Computed values

According to r2SCAN, MnPtO3 in R-3, no. 148 has a largest atomic spin magnetic moment of 4.401 μ_B.